Calculated properties

orthorhombic Ba2SiO4 (space group Pnma), neutral Si vacancy
functional: r2SCAN meta-GGA
M_tot(with vacancy) − M_tot(pristine): 0.00 Bohr magnetons

orthorhombic BaInP (space group Pnma)
functional: r2SCAN meta-GGA
ρ_calc: 5.14 g/cm^3
formation energy ΔEcp relative to the most competing phases: -15 meV atom⁻¹
cohesive energy per atom: 3.57 eV/atom
DOS at the Fermi level: 0.06 per eV per atom

Zr2Ni7 (space group C2/m)
functional: r2SCAN meta-GGA
ρ_calc: 8.67 g/cm^3
formation energy ΔEcp relative to the most competing phases: -6 meV atom⁻¹
cohesive energy per atom: 5.29 eV/atom
DOS at the Fermi level: 0.79 per eV per atom

cubic U2Ni21B6 (space group Fm-3m), (110)-oriented surface, non-spin-polarized
functional: RPBE
surface energy: 1.99 J/m²

AgGa7Al8Sb16 (space group P1)
functional: HSEsol
theoretical bandgap energy: 0.00 eV

orthorhombic SrTi2O5 (space group Cmcm)
functional: r2SCAN (on a learned potential's structures, which DFT didn't relax again where its forces were small, with any size correction from that potential's own relaxations)
remark: here with no correction for the supercell's size
activation barrier for oxygen vacancy migration in three dimensions: 1.55 eV

trigonal AlTe (space group P-3m1), (0001)-oriented surface
functional: r2SCAN+rVV10
surface energy: 0.11 J/m²

monoclinic CaAgZn (space group C2/m), (001)-oriented surface
functional: learned potential, on a structure that it relaxed and DFT didn't
OH adsorption energy from a machine learning potential (structure relaxed with that potential, not DFT): -1.54 eV

In2Ge2O7 (space group Fd-3m)
functional: DD-r2SCANH with spin-orbit coupling
Eg^dir − Eg (DD-r2SCANH): 0.00 eV

triclinic SrCa3Ni (space group P-1)
functional: r2SCAN+rVV10
shear elastic modulus: 9 GPa
Young's modulus of elasticity: 23 GPa

rhombohedral PrIrCl (space group R-3m), (0001)-oriented surface
functional: r2SCAN+rVV10
surface energy: 0.13 J/m²

In2AlN3 (space group Cmc21)
functional: HSE06 hybrid DFT
volume: 13.5 A^3/atom

monoclinic Pr2Tb2ScSi4 (space group P21/c)
functional: r2SCAN meta-GGA
volume: 23.8 A^3/atom

tetragonal CdCN2 (space group I-42d)
functional: r2SCAN meta-GGA
total magnetic moment per atom: 0.00 μB per atom

trigonal SiSe2 (space group P-3m1)
functional: rev-vdW-DF2
E_f: -0.32 eV/atom
lab value: SiSe2 (phase not stated): formation enthalpy = -177.6 kJ/mol (single crystal, 298.15 K, fluorine combustion calorimetry)

spinel Cu2GeO4 (space group I41/amd)
functional: r2SCAN+rVV10
volume: 10.6 A^3/atom

rhombohedral Y7Sc24MoO48 (space group R-3)
functional: HSE06 hybrid DFT
theoretical bandgap energy: 2.96 eV

tetragonal Zn2SeS (space group P-4m2)
functional: G0W0 with spin-orbit coupling
theoretical bandgap energy: 3.05 eV

tetragonal ScMo2O6 (space group P42/mnm), (211)-oriented surface
functional: r2SCAN meta-GGA
vacuum work function: 4.61 eV

cubic In7GaSb8 (space group F-43m)
functional: HSE06+D3
theoretical band gap including spin-orbit coupling: 0.20 eV
ρ_calc: 5.87 g/cm^3
formation energy ΔEcp relative to the most competing phases: 9 meV atom⁻¹

monoclinic RuSi31 (space group Cm)
functional: r2SCAN meta-GGA
ρ_calc: 2.51 g/cm^3
formation energy ΔEcp relative to the most competing phases: 99 meV atom⁻¹
cohesive energy per atom: 4.67 eV/atom

monoclinic Sc5GeSe5 (space group C2/m)
functional: r2SCAN meta-GGA
elongation of the equilibrium crystal shape: 1.05
flatness of the Wulff construction: 1.1
percentage area of the main crystallographic form in the equilibrium habit: 36 %
weighted surface energy γ̄ (Wulff shape): 0.597 J/m²
formation energy of a 5 nm nanoparticle: -1.669 eV/atom
Wadell sphericity of the Wulff polyhedron: 0.82

In7SnV8O28 (space group C2)
functional: r2SCAN+U
shear elastic modulus: 43 GPa
Young's modulus of elasticity: 116 GPa

tetragonal Mg3Ag6Zn (space group P4mm)
functional: r2SCAN meta-GGA
ρ_calc: 7.53 g/cm^3
formation energy ΔEcp relative to the most competing phases: 22 meV atom⁻¹
cohesive energy per atom: 2.51 eV/atom
DOS at the Fermi level: 0.27 per eV per atom

monoclinic Ba2Ir3O10 (space group C2/m)
functional: r2SCAN meta-GGA
volume: 13.0 A^3/atom

tetragonal AgInGeSe4 (space group I-4)
functional: HSE06 hybrid DFT
theoretical minimum direct band gap: 1.88 eV
theoretical band gap including spin-orbit coupling: 1.76 eV
lab value: AgInGeSe4 (tetragonal): band gap = 1.58 eV

tetragonal Zr2Sb (space group I4/mmm), (001)-oriented surface
functional: RPBE
remark: on (001), next to Zr
dissociative adsorption barrier of gas-phase H2O (RPBE): 0.39 eV
dissociation barrier of adsorbed H2O (RPBE): 0.81 eV
RPBE energy of the H2O dissociation transition state relative to the gas-phase molecule and clean surface: 0.39 eV
E_ads(dissociated H2O, adjacent fragments, RPBE): -1.21 eV

orthorhombic CaB2C6 (space group Fmm2)
functional: HSEsol
theoretical bandgap energy: 1.01 eV

monoclinic Hg2CdS3 (space group Cc)
functional: evGW0
theoretical bandgap energy: 0.92 eV

trigonal Cu18Sc17InO36 (space group P-3m1)
functional: r2SCANh
total magnetic moment per atom: 0.00 μB per atom

orthorhombic LaPtSn2 (space group Immm)
functional: r2SCAN+rVV10
E_f: -0.97 eV/atom

orthorhombic SrCaSi (space group Pnma), (101)-oriented surface
functional: r2SCAN meta-GGA
surface energy: 0.75 J/m²